Computed values

The reaction Si-O + NH3 → Si-NH2 + H-O of one molecule with one Si-O bond in amorphous phosphosilicate with a 1:8 phosphorus-to-silicon atom ratio (represented by Si32P4O74) (at one 1.6 Å bond picked as typical, with the attacked Si bonded to 4 O, and the leaving O to 2 Si at an angle of 161° to the bond) was studied in rev-vdW-DF2 on r2SCAN+rVV10 geometries (remark: not checked against measurements; the glass is a bond-switching model), where its pre-reactive complex energy relative to the separated reactants (free molecule and empty glass) equals -0.37 eV.
Within r2SCAN+rVV10 with HSE06 band edges + a polaron self-interaction correction, lanthanum substituting for germanium in cristobalite-like GeSe2 [I-42d] (remark: a charge may not be stable; this method missed its lab check on levels) is found to have a zero-phonon line (ZPL) for electron capture at q = 0 of 1.49 eV, a relaxation energy for electron capture in charge state 0 of 0.62 eV, a ⟨ħω⟩ (e⁻ capture, initial q = 0) of 16 meV, a lower limit of the Huang-Rhys parameter for electron capture at q = 0 of 39.9, a classical barrier height Eb for radiationless electron capture at defect charge 0 of 0.31 eV and a photoluminescence linewidth at 300 K for recombination of a conduction-band electron with the defect in charge state 0 of 0.43 eV.
Within r2SCAN with HSE06 band edges, a substitutional iron atom in Si (in the growth that favours it most, with chemical potentials relative to the elements of -0.84 eV for Fe and 0 eV for Si) (remark: not checked against measurements) is found to have a defect formation energy at the valence band maximum (q = 0) of 3.43 eV, a defect formation energy at the valence band maximum (q = -1) of 4.22 eV, a defect formation energy at the valence band maximum (q = -2) of 5.55 eV and a ΔHf (EF = E_VBM + Eg/2) of 3.43 eV.
CHOH_ads → HCO_ads + H_ads on aluminum-terminated Al3Ti(110) was studied in RPBE//rev-vdW-DF2 (remark: not checked against measurements), where its reaction energy E_rxn, non-interacting separate adsorbates equals -0.47 eV.